DFT results

RPBE//rev-vdW-DF2 run on NH2 on (CH3)3CN-precovered Mo(110) (2.9 (CH3)3CN/nm²), 1.75 nm² surface supercell (remark: the same calculation in rev-vdW-DF2 missed its lab check on clean surfaces; the clean surface's cell may differ in width) finished: change in adsorption energy from the clean surface (positive if weaker) = 0.34 eV
r2SCAN+rVV10//rev-vdW-DF2 run on CH3CH(CH3)OH adsorbed on ethylbenzene-precovered Ru(0001) (1.3 PhEt/nm²), 1.59 nm² cell, PhEt: ethylbenzene (remark: the same calculation in rev-vdW-DF2 missed its lab check on clean surfaces; the clean surface's cell may differ in width) finished: change in adsorption energy from the clean surface (positive if weaker) = 0.17 eV
rev-vdW-DF2 run on SiHCl2 on Ni/Si-terminated NiSi(111) with preadsorbed acac (1.9 nm⁻²), 1.54 nm² cell, acac: acetylacetonate (remark: this method missed its lab check on clean surfaces; the clean surface's cell may differ in width) finished: change in adsorption energy from the clean surface (positive if weaker) = 0.12 eV
optB88-vdW//rev-vdW-DF2 run on Ni(iPr-amd)2 adsorbed on Al/Ni-terminated NiAl(110) precovered with 2.4 CH3 per nm², 1.64 nm² cell, iPr-amd: N,N'-diisopropylacetamidinate (remark: the same calculation in rev-vdW-DF2 missed its lab check on clean surfaces; it binds differently on the clean surface) finished: change in adsorption energy from the clean surface (positive if weaker) = 0.48 eV
RPBE//rev-vdW-DF2 run on atomic O coadsorbed with acetylacetonate on Ir(111) (acac preadsorbed at 3.1 per nm²), 1.61 nm² cell, acac: acetylacetonate (remark: the same calculation in rev-vdW-DF2 missed its lab check on clean surfaces; the layer rearranges into a lower form than its reference; the search may have missed a lower arrangement of the layer; the clean surface's cell may differ in width) finished: change in adsorption energy from the clean surface (positive if weaker) = 0.29 eV
optB88-vdW//rev-vdW-DF2 run on (CH3)3CNH2 on NH-precovered Rh(111) (7.9 NH/nm²), 1.01 nm² surface supercell (remark: the same calculation in rev-vdW-DF2 missed its lab check on clean surfaces; it binds differently on the clean surface) finished: change in adsorption energy from the clean surface (positive if weaker) = 0.83 eV